ZnF2 (space group Pbcn); HSE06; calculated direct band gap 6.30 eV [experiment: ZnF2 (P42/mnm): band gap 7.0 eV]
CrTh2N4 (space group I4/mmm); r2SCAN (remark: the magnetic order is undecided); maximum local magnetic moment 1.49 μB; magnetisation μ<sub>0M</sub> 0.00 T; absolute value of the spin polarization at E<sub>F</sub> 0.00 %
SnPb<sub>3</sub>Te<sub>4</sub> (space group P4/mmm, tetragonal); derived from DFT (r2SCAN); band gap of the r2SCAN starting point for G0W0 0.53 eV
ZnSi2Bi2 (space group P1); r2SCAN+rVV10; density ρ 7.12 g/cm^3; ΔE vs. competing phases 72 meV/atom; cohesive energy 3.21 eV per atom; N(E<sub>F</sub>) 0.16 per eV per atom
epsilon-FeO(OH) (space group Pmn21), (010) surface; r2SCAN+U; γ<sub>surf</sub> 0.62 J m⁻² [experiment: FeO(OH) (lepidocrocite (γ), Cmcm): mean surface energy 0.62 J/m² (surface enthalpy, unhydrated surface)]
NaScTe2 (space group P-3m1); r2SCAN; K<sub>0</sub> 35 GPa
Ti2GeSi3 (space group C2221), (131) surface; r2SCAN; γ<sub>surf</sub> 1.69 J m⁻²
Ru<sub>3</sub>Pt<sub>2</sub>O<sub>7</sub> (space group Cmc2<sub>1</sub>, orthorhombic); r2SCAN; E<sub>f</sub> -0.86 eV per atom
Cd<sub>4</sub>Hg<sub>3</sub>Te<sub>6</sub>I<sub>2</sub> (space group P3m1, trigonal); r2SCAN; density ρ 6.25 g/cm^3; ΔE vs. competing phases 28 meV/atom; cohesive energy 1.88 eV per atom
Al<sub>2</sub>SiO<sub>5</sub> (space group C2/c, monoclinic); r2SCAN; density ρ 3.99 g/cm^3; ΔE vs. competing phases 85 meV/atom; cohesive energy 6.38 eV per atom [experiment: Al2SiO5 (andalusite, Pnnm): density 3.2 g/cm³ (approximate)]
Mn<sub>5</sub>Nb<sub>4</sub>Li<sub>6</sub>H<sub>30</sub>(101) surface (space group I4, tetragonal); r2SCAN; γ<sub>surf</sub> 0.52 J m⁻²
BeGeW<sub>2</sub>Te<sub>6</sub> (space group Cm, monoclinic); r2SCAN+rVV10; density ρ 7.81 g/cm^3; ΔE vs. competing phases 227 meV/atom; cohesive energy 3.92 eV per atom; N(E<sub>F</sub>) 0.40 per eV per atom
Sn<sub>2</sub>Cr<sub>2</sub>S<sub>5</sub> (space group P-3m1, trigonal); r2SCAN+rVV10 (remark: the magnetic order is undecided); maximum local magnetic moment 2.74 μB; magnetisation μ<sub>0M</sub> 0.38 T; absolute value of the spin polarization at E<sub>F</sub> 22 %; magnetic energy difference ΔE = E<sub>other</sub> − E<sub>FM</sub> (lowest-energy other order) 3 meV per magnetic atom
ordered In<sub>0.25</sub>Al<sub>0.75</sub>N(010) surface (space group Cm, monoclinic); r2SCAN; γ<sub>surf</sub> 1.96 J m⁻²
KNaTiF6 (space group P312); r2SCAN; calculated direct band gap 5.66 eV
In<sub>2</sub>SiS<sub>5</sub> (space group C2/m, monoclinic), NSP calculation; r2SCAN+rVV10; mean atomic volume 22.4 Å³/atom
SnTi<sub>2</sub>O<sub>4</sub> (space group Pmma, orthorhombic); r2SCAN+U+rVV10 (remark: the magnetic order is undecided); maximum local magnetic moment 0.23 μB; magnetisation μ<sub>0M</sub> 0.01 T; absolute value of the spin polarization at E<sub>F</sub> 24 %; magnetic energy difference ΔE = E<sub>other</sub> − E<sub>FM</sub> (lowest-energy other order) 0.0 meV per magnetic atom
MoYBa<sub>2</sub>O<sub>6</sub> (space group Fm-3m, cubic); HSE06; calculated direct band gap 1.49 eV
Ti7Si3 (space group P-1); r2SCAN; density ρ 4.45 g/cm^3; ΔE vs. competing phases 24 meV/atom; cohesive energy 5.30 eV per atom; N(E<sub>F</sub>) 0.52 per eV per atom
FeMnO<sub>3</sub> (space group P-1, triclinic), transition: Curie; HSE06 fit to orders, Monte Carlo; T<sub>C</sub> from J<sub>ij</sub> fitted to HSE06 energies of spin configurations 453 K [experiment: FeMnO3 (Ia-3): Curie temperature 40 K (approximate)]
K4CaRhNb4O15 (space group P4/m); SCAN; E<sub>f</sub> -2.62 eV per atom
MnZn<sub>4</sub>O<sub>5</sub> (space group R3m, rhombohedral); r2SCAN+U; magnetic energy difference ΔE = E<sub>other</sub> − E<sub>FM</sub> (lowest-energy other order) -134 meV per magnetic atom
Pd<sub>5</sub>CoTe<sub>4</sub> (space group I222, orthorhombic), double counting: fixed, bands: pbesol, kelvin: 600; PBEsol+DMFT at 600 K with a fixed double counting, paramagnetic; DMFT-calculated electronic gap of the paramagnet 0.0 eV; DMFT quasiparticle mass enhancement m*/m<sub>b</sub> 1.20; DMFT electronic specific heat coefficient per formula unit 18.6 mJ/(mol K²); DMFT long-time local moment along one axis in the paramagnetic state, maximum over sites 0.30 μB; maximum DMFT instantaneous local moment √⟨m_z²⟩ 1.45 μB
Cu<sub>2</sub>SrF<sub>6</sub> (space group C2/c, monoclinic); r2SCAN; mean atomic volume 14.0 Å³/atom